DFT results

r2SCAN+rVV10 run on orthorhombic MgNi5 (Cmmm) finished: density of states N(E) averaged over approximately E_F ± 0.2 eV = 0.907 states/eV per atom, spin polarization around the Fermi energy = -62.59 %, max. atomic spin moment m_s = 0.650 Bohr magnetons
HISS run on tetragonal BaFeSi3 (100) surface (I4mm), 8.5 Å slab finished: density of states N(E) averaged over approximately E_F ± 0.2 eV = 0.158 states/eV per atom, spin polarization around the Fermi energy = 27.52 %, max. atomic spin moment m_s = 2.793 Bohr magnetons